Calculated properties

When MoOF4 adsorbed on a full inhibitor layer of (dimethylamino)trimethylsilane (bound by SiMe3(NMe2) + H* → SiC3H9* + C2H7N; 2.7 per nm²) on amorphous Al2O3 surface bearing 7.2 OH groups per nm² (1.11 nm² surface unit cell, gas-phase pressure of 10 Pa) is calculated with transition-state theory on r2SCAN+rVV10 (remark: not checked against measurements; one patch of a glass that a learned potential made; the slab has a lower form; with estimated vibrations), the log10 of the equilibrium fractional coverage by the intact molecule, ignoring reactions (400 °C) is -7.2.

We ran transition-state theory on r2SCAN+rVV10 on tricarbonyl(trimethylenemethane)ruthenium adsorbed on a full inhibitor layer of (tert-butyl)(dimethylamino)dimethylsilane (bound by SiMe2(tBu)(NMe2) + H* → SiC6H15* + C2H7N; 2.1 per nm²) on amorphous SiO2 surface bearing 4.1 OH groups per nm² (1.45 nm² surface unit cell, gas-phase pressure of 10 Pa) (remark: not checked against measurements; one patch of a glass that a learned potential made; the slab has a lower form; with estimated vibrations) and found that its log10 of the equilibrium fractional coverage by the intact molecule, ignoring reactions (250 °C) is -8.2.

We ran transition-state theory on r2SCAN+rVV10 on bis(ethylcyclopentadienyl)ruthenium adsorbed on a full inhibitor layer of N,N-dimethylaniline (bound by PhNMe2 → C8H10N* + ½ H2; 1.9 per nm²), less one molecule per cell, on clean Ru(0001) (1.57 nm² surface unit cell, gas-phase pressure of 10 Pa) (remark: not checked against measurements; with estimated vibrations) and found that its log10 of the equilibrium fractional coverage by the intact molecule, ignoring reactions (250 °C) is -4.1.

When bis(tert-butylimido)bis(dimethylamido)molybdenum adsorbed on a full inhibitor layer of acetic acid (bound by AcOH → C2H3O* + O* + ½ H2; 3.9 per nm²), less one molecule per cell, on bare Mo(110) (1.54 nm² cell, gas at 10 Pa) is calculated with transition-state theory on rev-vdW-DF2//r2SCAN+rVV10 (remark: not checked against measurements; with estimated vibrations), the log10 of the equilibrium fractional coverage by the intact molecule, ignoring reactions (250 °C) is -6.5.

We ran transition-state theory on optB88-vdW//r2SCAN+rVV10 on bis(acetylacetonato)dioxomolybdenum adsorbed on clean W(110) (1.48 nm² surface unit cell, gas-phase pressure of 10 Pa) (remark: not checked against measurements; the adsorbed molecule has a nearly broken bond) and found that its log10 of the equilibrium fractional coverage by the intact molecule, ignoring reactions (250 °C) is 0.0.

When bis(ethylcyclopentadienyl)ruthenium adsorbed on a full inhibitor layer of 1-hexyne (bound by BuCCH → C6H9* + ½ H2; 5.6 per nm²) on pristine (100) surface of TiN (1.78 nm² surface unit cell, gas-phase pressure of 10 Pa) is calculated with transition-state theory on r2SCAN+rVV10 (remark: not checked against measurements; with estimated vibrations), the log10 of the equilibrium fractional coverage by the intact molecule, ignoring reactions (250 °C) is -10.0.

We ran transition-state theory on rev-vdW-DF2//r2SCAN+rVV10 on ZrCl4 adsorbed on amorphous HfO2 with 6.7 OH per nm² (1.19 nm² cell, gas at 10 Pa) (remark: not checked against measurements; includes a surface proton's move; one patch of a glass that a learned potential made) and found that its log10 of the equilibrium fractional coverage by the intact molecule, ignoring reactions (250 °C) is 0.0.

We ran transition-state theory on optB88-vdW//r2SCAN+rVV10 on methoxo(methyl)bis(methylcyclopentadienyl)hafnium adsorbed on a full inhibitor layer of acetic acid (bound by AcOH → C2H3O2* + ½ H2; 6.7 per nm²), less one molecule per cell, on clean Cu(111) (1.48 nm² surface unit cell, gas-phase pressure of 10 Pa) (remark: not checked against measurements; the inhibitors move aside, over an unknown barrier; with estimated vibrations) and found that its log10 of the equilibrium fractional coverage by the intact molecule, ignoring reactions (250 °C) is -7.2.

We ran transition-state theory on rev-vdW-DF2//r2SCAN+rVV10 on H2 adsorbed on a full inhibitor layer of butanoic acid (bound by nPrCOOH + NH2* → C4H7O2* + NH3; 4.3 per nm²) on amorphous Si3N4 with 4.3 NH2 and 4.3 NH per nm² (1.16 nm² cell, gas at 10 Pa) (remark: r2SCAN+rVV10 missed its lab check on layers' densities and losses; one patch of a glass that a learned potential made; the slab has a lower form) and found that its log10 of the equilibrium fractional coverage by the intact molecule, ignoring reactions (250 °C) is -7.4.

When tetrakis(dimethylamido)hafnium adsorbed on a full inhibitor layer of (dimethylamino)trimethylsilane (bound by SiMe3(NMe2) + H* → SiC3H9* + C2H7N; 2.7 per nm²), less one molecule per cell, on a-WO3 surface (4.1 OH nm⁻²) representing the native oxide of tungsten (1.46 nm² surface unit cell, gas-phase pressure of 10 Pa) is calculated with transition-state theory on rev-vdW-DF2//r2SCAN+rVV10 (remark: not checked against measurements; one patch of a glass that a learned potential made; with estimated vibrations), the log10 of the equilibrium fractional coverage by the intact molecule, ignoring reactions (250 °C) is -9.8.

When H2 adsorbed on clean Rh(111) (0.99 nm² surface unit cell, gas-phase pressure of 10 Pa) is calculated with transition-state theory on rev-vdW-DF2//r2SCAN+rVV10 (remark: this method missed its lab check on desorption; its electronic state is in doubt; r2SCAN+rVV10's magnetism here may be an artefact; the adsorbed molecule has a nearly broken bond), the log10 of the equilibrium fractional coverage by the intact molecule, ignoring reactions (250 °C) is -5.0.

We ran transition-state theory on optB88-vdW//r2SCAN+rVV10 on MoCl5 adsorbed on a full inhibitor layer of trimethoxy(propyl)silane (bound by Si(nPr)(OMe)3 → SiC5H13O2* + CH3O*; 1.3 per nm²), less one molecule per cell, on bare C54-TiSi2(001) slab (1.57 nm² surface unit cell, gas-phase pressure of 10 Pa) (remark: not checked against measurements; the slab has a lower form; with estimated vibrations) and found that its log10 of the equilibrium fractional coverage by the intact molecule, ignoring reactions (400 °C) is 0.0.